First-principles data

With r²SCAN on HSE06 geometries, we obtain for a substitutional Mg impurity at the Ga site (Mg_Ga) in monoclinic Ga₂O₃ (charge 0, spin 1/2, on the Ga site with 6 O at a mean 2.00 Å, about C1 symmetry) a combined contribution of all gallium atoms to the net spin magnetisation of -0.02 electrons, a combined contribution of all magnesium atoms to the net spin magnetisation of -0.01 electrons and a combined contribution of all oxygen atoms to the net spin magnetisation of 1.03 electrons.
With HSE06, we obtain for a vacancy of Zn in InGaZnO4 in P2/m (Ga and Zn ordered in rows, charge -1, spin 1/2, about Cs symmetry) (remark: this charge is never the stable one) a combined contribution of all gallium atoms to the net spin magnetisation of 0.00 electrons, a combined contribution of all indium atoms to the net spin magnetisation of -0.02 electrons, a combined contribution of all oxygen atoms to the net spin magnetisation of 1.02 electrons and a combined contribution of all zinc atoms to the net spin magnetisation of 0.00 electrons.
Calculations on a N self-interstitial (Nᵢ) in wurtzite GaN (charge +2, spin 1/2, about C1 symmetry) with r²SCAN on HSE06 geometries yield a combined contribution of all gallium atoms to the net spin magnetisation of 0.09 electrons and a combined contribution of all nitrogen atoms to the net spin magnetisation of 0.91 electrons.
With r²SCAN on HSE06 geometries, we obtain for a H interstitial (Hᵢ) in zincblende GaP (charge 0, spin 1/2, about C3v symmetry) (remark: this charge is never the stable one) a combined contribution of all gallium atoms to the net spin magnetisation of 0.46 electrons, a combined contribution of all hydrogen atoms to the net spin magnetisation of 0.20 electrons and a combined contribution of all phosphorus atoms to the net spin magnetisation of 0.34 electrons.